Simulation summary

AgInTe$_{2}$ (110) grown on AgI (110) was studied in r2SCAN+rVV10 with dielectric-dependent hybrid r2SCAN band edges (remark: not checked against measurements), where its hole barrier from AgInTe$_{2}$ into AgI equals 0.94 eV and its electron barrier from AgI into AgInTe$_{2}$ equals -1.10 eV.
HfSiO$_{4}$ (101) grown on Li$_{3}$Sb (110) was studied in r2SCAN+rVV10 with HSE06 band edges, where its hole barrier from HfSiO$_{4}$ into Li$_{3}$Sb equals -5.11 eV and its electron barrier from Li$_{3}$Sb into HfSiO$_{4}$ equals 1.16 eV.
Within r2SCAN+rVV10, ZnSe (100) with a ZnSnP$_{2}$ (100) overlayer, lattice match 2 is found to have a work of separation per unit interface area of 1.95 J m-2, a shortest cross-interface distance d$_{min}$ of 2.32 Å and an interface dipole of -1.46 eV.
Y5Sn3 on GaSb(001) was studied in r2SCAN with HSE06 band edges (remark: this method failed its lab check), where its n-type Schottky barrier height equals 0.13 eV and its p-type Schottky barrier height equals 0.41 eV.